Simulation summary

1. WMoTe3Se, two-dimensional (2D) nanosheet: PW91 (remark: doubtful: it includes the strain energy of another functional's geometry) ΔE_mix vs. isostructural 2D WMoSe4 and 2D WMoTe4 13.53 meV per atom